{"formula": "interstitial H in amorphous In2O3 (in cells of 150 atoms)", "case": "defect charge -1, H bridging two In at 1.92 and 1.95 Å, H to nearest O 2.38 Å", "xc": "r2SCAN meta-GGA", "remark": "a learned potential made the glass; this method's wavenumbers just missed their lab check", "ω_max of H (harmonic) [1/cm]": 1340, "Bader charge on H [e]": -0.46}
{"formula": "V_O filled by one H in amorphous In-Sn-O, In:Sn = 1:1", "case": "charge +1, H coordinated by In at 2.01 Å and Sn at 2.02 Å, nearest-neighbour O of H at 2.51 Å", "xc": "r2SCAN meta-GGA", "remark": "a learned potential made the glass; this method's wavenumbers just missed their lab check", "ω_max of H (harmonic) [1/cm]": 1101, "Bader charge on H [e]": -0.50}
{"formula": "interstitial hydrogen in amorphous indium antimony oxide (In:Sb = 5:1)", "case": "defect charge -1, H bridging two In at 1.84 and 1.90 Å, H to nearest O 2.45 Å", "xc": "r2SCAN meta-GGA", "remark": "a learned potential made the glass; this method's wavenumbers just missed their lab check", "ω_max of H (harmonic) [1/cm]": 1639, "Bader charge on H [e]": -0.42}
{"formula": "V_O filled by one H in amorphous In-Nb-O, In:Nb = 5:1", "case": "q = -1, d(H–Nb) = 1.82 Å, d_min(H···O) = 2.31 Å", "xc": "r2SCAN meta-GGA", "remark": "a learned potential made the glass; this method's wavenumbers just missed their lab check", "ω_max of H (harmonic) [1/cm]": 1483, "Bader charge on H [e]": -0.43}
{"formula": "interstitial hydrogen in amorphous indium silicon oxide (In:Si = 14:1)", "case": "defect charge -1, H bridging two In at 1.87 and 1.90 Å, H to nearest O 2.31 Å", "xc": "r2SCAN meta-GGA", "remark": "a learned potential made the glass; this method's wavenumbers just missed their lab check", "ω_max of H (harmonic) [1/cm]": 1478, "Bader charge on H [e]": -0.43}